Simulation summary

Calculations on C2ClNO in P-1, triclinic with HSE06+D3 yield a computed direct band gap of 5.211 eV. Calculations on CrRu4 intermetallic in I4/m, tetragonal with DFT (PBEsol) yield an average volume per atom of 13.0 Å³/atom. With DFT (PBEsol), we obtain for the titanium arsenide Ti5As3 in P63/mcm, hexagonal a DOS within ~0.4 eV of EF of 0.912 states/eV per atom. Calculations on CaV2O6 in P4/mmm with r2SCAN meta-GGA yield an average volume per atom of 11.3 Å³/atom. Calculations on VTaSiC3 in P3m1 with HSE12s yield a computed band gap Eg of 0.00 eV. Calculations on the calcium tin telluride CaSn2Te3 in P-3m1, trigonal ((0001)-plane biaxial strain: -1%) with r2SCAN meta-GGA yield a me* of 0.19 m0. Calculations on Ca4SbAsBr2 in I-4m2, tetragonal with r2SCAN0 yield a computed band gap Eg of 2.95 eV. With TM, we obtain for the zirconium platinum oxide ZrPtO4 in I41md, tetragonal a me* of 1.03 m0.